Calculated properties

* rhombohedral YCr2As3 in R-3c: r2SCAN+rVV10 (remark: the magnetic order is undecided) largest atomic moment 3.12 μB, magnetisation 0.61 T, size of the spin polarisation at Fermi level 78 %, lead of parallel spins over the best other order 4 meV per magnetic atom
* tetragonal LaBiRuO5 in P4/nmm: r2SCAN+rVV10 largest atomic moment 0.84 μB, magnetisation 0.00 T, lead of parallel spins over the best other order -20 meV per magnetic atom
* cubic Mn22IrB6 in Fm-3m: r²SCAN largest atomic moment 3.63 μB, magnetisation 0.26 T, size of the spin polarisation at Fermi level 57 %
* monoclinic Fe4Ti3O12 in C2/m: r2SCAN+U largest atomic moment 3.94 μB, magnetisation 0.00 T, lead of parallel spins over the best other order -132 meV per magnetic atom
* orthorhombic Fe7Co2Be3 in Immm: r²SCAN largest atomic moment 2.72 μB, magnetisation 1.86 T, size of the spin polarisation at Fermi level 36 %, lead of parallel spins over the best other order 80 meV per magnetic atom
* hexagonal Mn2AlGe2 in P63/mmc: r²SCAN largest atomic moment 3.35 μB, magnetisation 0.00 T, size of the spin polarisation at Fermi level 0.00 %, lead of parallel spins over the best other order -28 meV per magnetic atom
* rhombohedral Sr2RuIO6 in R-3: r²SCAN largest atomic moment 1.38 μB, magnetisation 0.00 T, lead of parallel spins over the best other order -69 meV per magnetic atom
* triclinic La4MgTi3O12 in P-1: r2SCAN+U (remark: the magnetic order is undecided) largest atomic moment 0.65 μB, magnetisation 0.09 T, lead of parallel spins over the best other order 1 meV per magnetic atom
* triclinic Cu3MoO6 in P-1: r²SCAN largest atomic moment 0.60 μB, magnetisation 0.00 T, lead of parallel spins over the best other order -43 meV per magnetic atom
* Co3Ni3Cu in Pmma: r²SCAN (remark: the magnetic order is undecided) largest atomic moment 2.04 μB, magnetisation 1.21 T, size of the spin polarisation at Fermi level 50 %, lead of parallel spins over the best other order 0.0 meV per magnetic atom
* tetragonal TiRu2O7 in P42/mnm: r2SCAN+rVV10 largest atomic moment 1.10 μB, magnetisation 0.00 T
* monoclinic Ba4CoFeN4 in P21/m: r²SCAN largest atomic moment 1.62 μB, magnetisation 0.00 T
* monoclinic Fe2VO5 in Cc: HSE largest atomic moment 3.95 μB, magnetisation 0.00 T, lead of parallel spins over the best other order -116 meV per magnetic atom
* Li2NiSc2S5 in R-3m: r²SCAN (remark: the magnetic order is undecided) largest atomic moment 1.22 μB, magnetisation 0.10 T, size of the spin polarisation at Fermi level 53 %, lead of parallel spins over the best other order 0.0 meV per magnetic atom
* monoclinic MnFeF6 in C2/c: HSE largest atomic moment 4.11 μB, magnetisation 0.00 T, lead of parallel spins over the best other order -55 meV per magnetic atom
* orthorhombic PdTiO2 in Pmma: r2SCAN+U+rVV10 (remark: the magnetic order is undecided) largest atomic moment 0.26 μB, magnetisation 0.04 T, size of the spin polarisation at Fermi level 44 %, lead of parallel spins over the best other order 0.0 meV per magnetic atom
* monoclinic MnRhZrO5 in Cc: r2SCAN+U largest atomic moment 3.35 μB, magnetisation 0.00 T, lead of parallel spins over the best other order -1 meV per magnetic atom
* orthorhombic Fe2OsO6 in Pbcn: r2SCAN+U largest atomic moment 3.90 μB, magnetisation 0.00 T, size of the spin polarisation at Fermi level 0.00 %, lead of parallel spins over the best other order -49 meV per magnetic atom
* orthorhombic Ti4MnInGaAl in Pmmm: r²SCAN largest atomic moment 3.65 μB, magnetisation 0.04 T, size of the spin polarisation at Fermi level 43 %, lead of parallel spins over the best other order 23 meV per magnetic atom
* tetragonal CrNb12O10 in P4/mmm: r²SCAN largest atomic moment 3.06 μB, magnetisation 0.00 T, size of the spin polarisation at Fermi level 0.00 %, lead of parallel spins over the best other order -7 meV per magnetic atom
* tetragonal LaMnC in P4/nmm: r2SCAN+rVV10 (remark: the magnetic order is undecided) largest atomic moment 1.80 μB, magnetisation 0.39 T, size of the spin polarisation at Fermi level 28 %, lead of parallel spins over the best other order 5 meV per magnetic atom
* CoPt2Te4 in P-3m1: r2SCAN+rVV10 largest atomic moment 2.10 μB, size of the spin polarisation at Fermi level 17 %
* hexagonal Ta2Fe3Cu in P63/mmc: r²SCAN largest atomic moment 2.28 μB, magnetisation 0.00 T, size of the spin polarisation at Fermi level 0.00 %, lead of parallel spins over the best other order -57.4 meV per magnetic atom
* monoclinic MnAuSi2 in C2/m: r²SCAN largest atomic moment 1.11 μB, magnetisation 0.00 T, size of the spin polarisation at Fermi level 0.00 %, lead of parallel spins over the best other order -20 meV per magnetic atom